the reaction Ni(tmeda)* + O* → Ni(CH3N(CH3)CH2CHN(CH3)CH3)* + OH* on Ni(111) (tmeda: tetramethylethylenediamine) was studied in harmonic transition-state theory on optB88-vdW//rev-vdW-DF2 (remark: the same calculation in rev-vdW-DF2 missed its lab check on barriers), where its base-10 logarithm of the per-site reverse rate constant in s⁻¹ at 300 °C and unit coverages equals 3.2. Within harmonic transition-state theory on rev-vdW-DF2, H atom transfer from adsorbed CH₃OH to the Al-terminated Al₃Ta(110) surface, leaving CH₂OH* (remark: this method missed its lab check on barriers; a lower minimum than the products' lies just after the saddle) is found to have a base-10 logarithm of the per-site reverse rate constant in s⁻¹ at 300 °C and unit coverages of 2.2.